Simulation summary

[Boltzmann equation in PET-MAD, on a structure that the potential relaxed and DFT didn't] Na3CdSbTe in Pmc21, temperature: 300: coherence fraction κ_C/κ_L at 300 K (MLIP, BTE) = 22 %, fraction of the scattering of heat-carrying phonons arising from four-phonon (4ph) processes at 300 K in a Boltzmann transport calculation with a machine learning interatomic potential (MLIP) = 12 %, MLIP-BTE mean free path Λ_50 at 50% thermal conductivity accumulation at 300 K = 7.6 nm